Simulation summary

According to a mean-field microkinetic model on optB88-vdW//rev-vdW-DF2 (worse than guessing on published processes), thermal ALD of Ni on Ni(111) from Ni(tmeda)Cl2, then chd (doses: 10 Pa for 2 s then 100 Pa for 10 s, with 5 s purges, chd: 1,3-cyclohexadiene, tmeda: tetramethylethylenediamine) (remark: this model missed its lab check; the model has no sink for the precursor's carbon, so any that stays limits growth; no sign that the precursor is stable) has a highest temperature of the ALD window (scanned from 50 to 400 °C) of 200 °C.
At the level of a mean-field microkinetic model on optB88-vdW//rev-vdW-DF2 (worse than guessing on published processes), thermal ALD of Cu on the (111) surface of Cu from Cu(P(CH3)3)(C5H5), then N2H4 (doses: 10 Pa for 2 s then 100 Pa for 10 s, with 5 s purges) (remark: this model missed its lab check; the precursor already loosens a ligand as it lands; the model has no sink for the precursor's carbon, so any that stays limits growth; no sign that the precursor is stable) shows a highest temperature of the ALD window (scanned from 50 to 400 °C) of 400 °C.
According to a mean-field microkinetic model on r2SCAN+rVV10//rev-vdW-DF2 (worse than guessing on published processes), thermal ALD of NiSi2 on Si-terminated NiSi2(111) from Ni(CH2CHCH2)2, then SiH3N(CH3)2 (doses: 10 Pa for 2 s then 100 Pa for 10 s, with 5 s purges) (remark: this model missed its lab check; growth from the precursor alone may be false; the model has no sink for the precursor's carbon, so any that stays limits growth; no sign that the precursor is stable; saturation is unsure, as dense layers rebuild the surface; a dose's limit may be the assumed depth at some temperatures; near this end, the cycles swing, perhaps falsely, and their mean is taken) has a highest temperature of the ALD window (scanned from 50 to 400 °C) of 175 °C.
At the level of a mean-field microkinetic model on optB88-vdW//rev-vdW-DF2 (worse than guessing on published processes), thermal ALD NiSi grown on (010) NiSi terminated by both Ni and Si (b < a < c) with Ni(tmeda)Cl2 and SiH4 dosed in that order (doses: 10 Pa for 2 s then 100 Pa for 10 s, with 5 s purges, tmeda: tetramethylethylenediamine) (remark: this model missed its lab check; growth from the precursor alone may be false; the model has no sink for the precursor's carbon, so any that stays limits growth; no sign that the precursor is stable; some by-products' volatility is assumed; saturation is unsure, as dense layers rebuild the surface; a dose's limit may be the assumed depth at some temperatures; near this end, the deposit may be partly another silicide or the metal) shows a highest temperature of the ALD window (scanned from 50 to 400 °C) of 75 °C.
At the level of a mean-field microkinetic model on optB88-vdW//rev-vdW-DF2 (worse than guessing on published processes), sequential thermal exposure of Co/Si-terminated CoSi2(110) to the amidinate Co(Me-amd)2, then SiH4, then H2 for CoSi2 ALD (doses: 10 Pa for 2 s then 100 Pa for 10 s then 100 Pa for 10 s, with 5 s purges, Me-amd: N,N'-dimethylacetamidinate) (remark: this model missed its lab check; the model has no sink for the precursor's carbon, so any that stays limits growth; no sign that the precursor is stable) shows a highest temperature of the ALD window (scanned from 50 to 400 °C) of 400 °C.
At the level of a mean-field microkinetic model on r2SCAN+rVV10//rev-vdW-DF2 (worse than guessing on published processes), thermal ALD of Ir on Ir(100) from IrCp(CO)2, then O2 (doses: 10 Pa for 2 s then 100 Pa for 10 s, with 5 s purges) (remark: this model missed its lab check; the precursor already loosens a ligand as it lands; the model has no sink for the precursor's carbon, so any that stays limits growth; no sign that the precursor is stable) shows a highest temperature of the ALD window (scanned from 50 to 400 °C) of 400 °C.
At the level of a mean-field microkinetic model on optB88-vdW//rev-vdW-DF2 (worse than guessing on published processes), thermal-mode ALD Pt on Pt(111) (precursor: Pt(CH3)2(CO)2, co-reactant: O3) (doses: 10 Pa for 2 s then 100 Pa for 10 s, with 5 s purges) (remark: this model missed its lab check; the model has no sink for the precursor's carbon, so any that stays limits growth; no sign that the precursor is stable; saturation is unsure, as dense layers rebuild the surface) shows a highest temperature of the ALD window (scanned from 50 to 400 °C) of 400 °C.
At the level of a mean-field microkinetic model on rev-vdW-DF2 (worse than guessing on published processes), thermal-mode ALD W on W(110) (precursor: W(CO)6, co-reactant: O3) (doses: 10 Pa for 2 s then 100 Pa for 10 s, with 5 s purges) (remark: this model missed its lab check; the growth of metal is probably false, as such processes give oxides; the model has no sink for the precursor's carbon, so any that stays limits growth; no sign that the precursor is stable; saturation is unsure, as dense layers rebuild the surface; rests on which adsorbates are assumed to crowd each other; the precursor may go on decomposing, so the real window may end far lower; the film may be impure) shows a highest temperature of the ALD window (scanned from 50 to 400 °C) of 400 °C.